First-principles data

At the r²SCAN+rVV10 level, the reaction Si-Si + H2O → Si-OH + H-Si of one molecule with one Si-Si bond in hydrogenated amorphous silicon carbide (SiC:H) with 42% H (modelled as Si40C44H60) (at one 2.31 Å bond picked as typical, with the attacked Si bonded to 1 H, 2 C and 1 Si, and the leaving Si to 2 C and 2 Si at angles of 103°, 113° and 114° to the bond, in the product) (remark: the glass is a bond-switching model) shows a distance between the attacked and leaving Si atoms of 3.30 Å, an internuclear distance r between the attacked silicon and the oxygen of the attacking molecule of 1.65 Å, a separation between the incoming molecule's O and the transferred H of 2.47 Å and a leaving Si–transferred H separation of 1.46 Å.

At the LAK on r²SCAN geometries level, an O vacancy (charge +1; the missing O was bonded to 2 In and 1 Ga; nearest metals In at 1.6 Å, In at 2.3 Å, Ga at 2.8 Å, Zn at 3.3 Å and Ga at 3.4 Å) in In-Ga-Zn oxide (amorphous, 1:3:2 metal atomic ratio) (remark: not checked against measurements; a learned potential made the glass; this form is never the stable one in HSE06) shows a square root of the second central moment of the full EPR spectrum due to In, Ga and H hyperfine interactions of 444.0 mT, an rms EPR linewidth ΔB$_{rms}$ (whole pattern, In, Ga and H hyperfine structure, top-contributing nucleus left out) of 34.6 mT and a spin delocalization (participation ratio, fraction of the ~170-atom cell) of 0.035.

According to HSE06 (partly with r²SCAN force constants) + T-matrix and Boltzmann transport, Ge at the Al position (Ge$_{\mathrm{Al}}$) in aluminium arsenide (1E20 defects/cc, defect charge +1, free-carrier scattering off) (remark: the same calculation in r2SCAN missed its lab check on dopants that give free carriers; the defect's scattering is probably a little low) has an average phonon-defect relaxation rate 1/τ at 0.5 THz, force-constant change only of 0.0011 ns⁻¹, an average phonon-defect relaxation rate 1/τ at 1 THz, force-constant change only of 0.025 ns⁻¹, an average phonon-defect relaxation rate 1/τ at 1.5 THz, force-constant change only of 0.17 ns⁻¹, an average phonon-defect relaxation rate 1/τ at 2 THz, force-constant change only of 1.0 ns⁻¹, an average phonon-defect relaxation rate 1/τ at 3 THz, force-constant change only of 13 ns⁻¹ and an average phonon-defect relaxation rate 1/τ at 4 THz, force-constant change only of 9.5 ns⁻¹.

At the PBEsol ΔSCF on r²SCAN+rVV10 geometries level, a C atom (in C6H14NSi; bonded to 3 H and C; one of 4 alike) of reacted SiH3(NiPr2) (split into C6H14NSi (on Ir) and 3 × H (on Ir)) on pristine Ir(111) (θ = 0.98 nm⁻²) (remark: its lab check passed, but had no case like this; other products may be lower; the hole is probably overscreened in this small cell; a charge-transfer final state, so the main line may lie higher) shows an E$_B$(C 1s) (E$_F$ = 0, calibrated to one experimental line) of 284.67 eV.

According to DFT (r2SCAN), an In atom (bonded to 5 O; 3.42 Å from the defect) at interstitial H (charge -1; as a hydroxyl; nearest metals Zn at 2.5 Å, In at 2.6 Å, In at 2.7 Å, In at 3.4 Å and In at 3.6 Å) in In-Ga-Zn oxide (amorphous, 10:1:1 metal atomic ratio) (remark: such values missed their lab check, which had only other elements; a learned potential made the glass; it may ionize in a larger cell; metals trap two of the electrons, and in HSE06 such forms are almost never as stable as charge +1; includes a lasting rearrangement of the glass; the sign means little, as η is near 1) has a ¹¹⁵In quadrupole coupling C_Q (eQV_zz/h) of 260 MHz and a quadrupolar asymmetry parameter η$_Q$ of 0.96.

At the r²SCAN+rVV10 level, vacancy-compensated Ga-doped Hf$_{0.5}$Zr$_{0.5}$O$_2$ in the antipolar Pbca structure, 6.25% Ga on cation sites, 1.56% V_O on O sites (coherent with the (001) plane of the polar phase at -3% biaxial strain, in its own most stable orientation, one SQS supercell (Hf$_{15}$Zr$_{15}$Ga$_2$O$_{63}$)) shows an average Bader charge of Ga of 2.01 e, an average Bader charge of Hf of 2.72 e, an average Bader charge of Zr of 2.68 e and an average Bader charge of O of -1.35 e.

According to r²SCAN+rVV10, a rutile TiO$_2$ supercell (8 formula units) containing 1 oxygen vacancy and 2 Al substituting for Ti (most stable configuration found, (101)-oriented film, 0% in-plane biaxial strain, Cm symmetry) (remark: not checked against measurements) has a ⟨Al–X⟩ bond length of 1.873 Å, a shortest Al–ligand distance of 1.781 Å, an effective coordination number of Al of 5.4, a maximum deviation of aluminum from its ideal crystallographic position of 0.29 Å, a ⟨Ti–X⟩ bond length of 1.927 Å and a shortest Ti–ligand distance of 1.750 Å.

At the HSE06 on r²SCAN+rVV10 geometries level, zinc blende GaN with Be on 16.7% of the cation sites and Sn on 16.7% of the cation sites (stress-free, one quasi-random Ga32Be8Sn8N48 cell) (remark: not checked against measurements) shows a valence band top measured from that of the wurtzite phase, using anion alignment of -0.25 eV and a conduction band edge position relative to the wurtzite conduction band edge, aligned at the anions of -0.02 eV.

At the ωB97M-V//PBE0-D3(BJ) level, the gas-phase reaction Nb(NtBu)Me3 → Nb(NtBu)Me2 + Me (remark: not checked against measurements) shows a bond-breaking enthalpy at 298 K of 305.1 kJ/mol, a reaction free energy at 298 K and 1 bar of 257 kJ/mol, a reaction free energy at 500 K and 1 bar of 223 kJ/mol and a reaction free energy at 700 K and 1 bar of 189 kJ/mol.

According to PBE0-D3(BJ)//ωB97X-D3(BJ), the gas-phase ion-pair formation e⁻ + Ti(OMe) → Ti⁺ + OCH3⁻ + e⁻ (remark: not checked against measurements; a ground state's spin is unsure) has a thermodynamic energy threshold E$_{thr}$ at 0 K of 9.17 eV.

According to DFT (r2SCAN), an In atom (bonded to 6 O; 2.56 Å from the defect) at interstitial H (charge +1; as a hydroxyl; nearest metals Zn at 2.5 Å, In at 2.6 Å, Ga at 3.0 Å, In at 3.0 Å and In at 3.2 Å) in non-crystalline InGaZnO$_4$ (remark: such values missed their lab check, which had only other elements; a learned potential made the glass; includes a lasting rearrangement of the glass) has a ¹¹⁵In quadrupole coupling C_Q (eQV_zz/h) of 132 MHz and a quadrupolar asymmetry parameter η$_Q$ of 0.49.

At the optB88-vdW//rev-vdW-DF2 level, decomposition of adsorbed Ti(NH)Br to adsorbed TiBr and adsorbed NH on N/Ti-terminated TiN(100) (remark: this method puts whole depositions too far uphill) shows a Δ$_r$E for separately adsorbed species of 2.38 eV.

At the PBEsol on HSE06 geometries level, a C–Sn defect pair (C$_{\mathrm{O}}$–Sn$_{\mathrm{Si}}$) in α-quartz silicon(IV) oxide [P3$_2$21] (charge +1, spin 1/2, about C1 symmetry, nucleus: Si with 4 O at 1.59 to 1.70 Å, 2.93 Å from the atom with the most spin) (remark: this charge is never the stable one) shows a net unpaired spin inside the atomic Voronoi polyhedron of 0.008 electrons.

According to a collision-limit estimate on CCSD(T)//PBE0-D3(BJ), the gas-phase reaction TeH(iBu) → TeH + iBu (remark: not checked against measurements; spin-orbit coupling is treated only roughly) has a log10 of an upper bound on the high-pressure rate constant in s⁻¹ at 200 °C of -6.2, a log10 of an upper bound on the high-pressure rate constant in s⁻¹ at 300 °C of -2.0 and a log10 of an upper bound on the high-pressure rate constant in s⁻¹ at 400 °C of 1.0.

According to ωB97M-V//ωB97X-D3(BJ), gaseous RuHF3⁺ (doublet, cation of: trifluorohydridoruthenium) has an electronic spin-state splitting E$_{quartet}$ − E$_{doublet}$ of 0.50 eV.

At the DD-r²SCAN level, substitutional N (N$_{\mathrm{Ge}}$) in germanium (most stable configuration of each charge state) shows a (1+/0) CTL above the VBM of 0.13 eV, a ∂(ε(+1/0) − E$_{VBM}$)/∂P of 11 meV/GPa and a shift per unit pressure of the (+1/0) trap depth measured from the conduction band edge, E$_C$ − E$_T$ of 37 meV/GPa.

At the HSE06 on r²SCAN geometries level, a Ga atom (bonded to 4 O; 3.07 Å from the defect) at interstitial H (charge -1; as H on metal; nearest metals Ga at 1.5 Å, Ga at 3.0 Å, Ga at 3.1 Å, Ga at 3.1 Å and Ga at 3.2 Å) in non-crystalline Ga$_2$O$_3$ (remark: such values missed their lab check; a learned potential made the glass; usually not the lowest form at this charge) shows a ⁷¹Ga QCC (C_Q) of 12.5 MHz.

According to HSE06//r²SCAN+rVV10, initially bare rutile TiO2(110), after replacing 1.7 O per nm² by 2 Br each (1.15 nm² cell) (remark: a rebuilt layer, which a real surface needn't reach; sensitive to the slab's thickness) has an E$_{HOMO}$ of the slab's top half (vs. vacuum level) of -8.46 eV and a LUMO energy of the top half of the slab with respect to the vacuum level of -5.36 eV.

At the r²SCAN with HSE06 band edges level, P at the O position (P$_{\mathrm{O}}$) in orthorhombic zirconium(IV) oxide [Pca2$_1$] (Wyckoff 4a site, coordinated by 3 Zr and 1 O, mean neighbour distance 2.23 Å) (remark: a further charge may be stable; this method missed its lab check) shows a q$_{max}$ (stable charge states) of 5 e and a lowest stable charge state of -1 e.

According to rev-vdW-DF2//r²SCAN+rVV10, the etch reaction AlF3(s) + N2H4(g) → AlF3(N2H4)(g) of bulk AlF3 [R-3c] (remark: only r2SCAN+rVV10 has a lab check's verdict) has an overall reaction energy per atom removed of 1.11 eV.

According to CCSD(T)//ωB97X-D3(BJ), the gas-phase ion-pair formation e⁻ + SiF3O → SiOF2⁺ + F⁻ + e⁻ (remark: not checked against measurements) has a thermodynamic energy threshold E$_{thr}$ at 0 K of 12.52 eV.

According to r²SCAN ΔSCF on r²SCAN+rVV10 geometries, a surface Ru atom (bonded to 9 Ru, and to C of the adsorbate; level with the adsorbate-free surface's top heavy atom) beside the adsorbed product of the step ZnEt2 → ZnEt* + Et* on pristine Ru(0001) (θ = 0.99 nm⁻²) (remark: its lab check passed, but had no case like this; the product may have lower forms) has an E$_B$(Ru 3d5/2) (E$_F$ = 0, calibrated to one experimental line) of 279.77 eV, a Ru 3d5/2 binding energy shift relative to the substrate peak of -0.22 eV, an initial-state term of ΔE$_B$(Ru 3d5/2) relative to the substrate line of -0.17 eV and a screening component of the substrate-referenced ruthenium 3d5/2 binding-energy shift of -0.05 eV.

According to LAK on r²SCAN geometries, an O atom (bonded to 1 In and 3 Zn; 3.16 Å from the defect) at an O vacancy holding one H (charge -1; as H on metal; the missing O was bonded to 1 In and 3 Zn; nearest metals Zn at 1.5 Å, Zn at 1.7 Å, Zn at 1.8 Å, Zn at 2.6 Å and Zn at 2.9 Å) in amorphous In-Zn oxide (In:Zn = 1:3) (remark: such values missed their lab check; a learned potential made the glass; metals trap two of the electrons, and in HSE06 such forms are almost never as stable as charge +1) has a C_Q (e²qQ/h) of ¹⁷O of -0.95 MHz.

According to detailed balance with unit sticking on optB88-vdW//rev-vdW-DF2, MoBr4 adsorbed on Mo/Si-terminated tetragonal MoSi2(110) (remark: the same calculation in rev-vdW-DF2 missed its lab check on binding energies) has a log10(k$_{des}$/s⁻¹) at 200 °C of -37.3, a log10(k$_{des}$/s⁻¹) at 300 °C of -27.6 and a log10(k$_{des}$/s⁻¹) at 400 °C of -20.8.

According to ωB97M-V//ωB97X-D3(BJ), the gas-phase reaction WOCl$_4$ + N$_2$H$_4$ → WO(NH$_2$NH)Cl$_3$ + HCl (remark: this method missed its lab check on activation energies) has a ΔH‡(298 K) relative to separated reactants on the singlet surface of -20.2 kJ/mol.

At the ωB97X-D3(BJ) level, gaseous Ti(MeCp)F3 (name: trifluoro(methylcyclopentadienyl)titanium) shows a largest F-Ti-MeCp angle of 115 degrees.

According to r²SCAN-D4/SMD//B3LYP-D4, Si–Si bond rupture in aqueous medium with OH⁻ as the etching species (silicon represented by the cluster SiHF$_2$–SiH$_3$) (3 extra explicit H2O, [etchant] = 1 M, associative pathway) (remark: this method missed its lab check; the change with temperature is unreliable) has a log10(k$_{Eyring}$/s⁻¹) per bond at 80 °C with 1 mol/L etchant of 6.6.

At the PBE0-D3(BJ)//ωB97X-D3(BJ) level, the gas-phase dissociative ionization e⁻ + OsMe4 → OsMe3⁺ + CH3 + 2 e⁻ (remark: not checked against measurements) shows a thermodynamic energy threshold E$_{thr}$ at 0 K of 10.01 eV.

According to PBEsol + Kubo-Greenwood, randomly distributed Al vacancies in cubic AlIr [Pm$\bar{3}$m] (mean over directions with stationary atoms, defect-to-lattice-site ratio 2.8:100, or 6% of the aluminum positions) (remark: not checked against measurements; over 15% unsure, as the sampled cells differ; the extrapolation to zero broadening is over 20% unsure; the cells have too few levels near the Fermi level for a sure extrapolation; may be somewhat high, as the method gives the perfect crystal a resistivity too; spin-orbit coupling, which is left out, would probably raise it) has a residual resistivity ρ$_0$ of 10.7 micro-ohm cm and a ρ$_{res}$/c (c = defect concentration) of 3.8 μΩ cm per % of sites.

At the PW6B95-D3(BJ)//ωB97X-D3(BJ) level, the vapor-phase ligand metathesis of NbF$_5$ with BH$_3$ giving NbHF$_4$ and BH$_2$F (remark: not checked against measurements) shows a ΔH$_{rxn}$ at 298 K of 6.1 kJ/mol.

At the transition-state theory on optB88-vdW//r²SCAN+rVV10 level, the reaction [C4H10N]* + MoO2Cl2 → Cl* + [C4H10N]MoO2Cl at a full inhibitor layer of butylamine (bound by BuNH2 + OH* → C4H10N* + H2O; 3.6 per nm²) on non-crystalline Al$_2$O$_3$ with 7.2 surface OH groups per square nanometer (surface cell area 1.11 nm², p = 10 Pa) (remark: not checked against measurements; from a constrained structure, not a true saddle; one patch of a glass that a learned potential made; the separated products may be too high; the slab has a lower form; with estimated vibrations) shows a log10 of net reaction events per site per second at 250 °C, disregarding competing reactions of -6.2, a log10 of net reaction events per site per second at 400 °C, disregarding competing reactions of -5.0 and a log10 of net reaction events per site per second at 550 °C, disregarding competing reactions of -4.2.

At the LAK + defect scattering theory level, Cl at the Si position (Cl$_{\mathrm{Si}}$) in tetragonal tungsten silicide [I4/mmm] (remark: not checked against measurements; only the initial slope, as a whole at.% may add far less) shows an orientationally averaged specific residual resistivity (dilute limit) of 237 μΩ cm per at.%.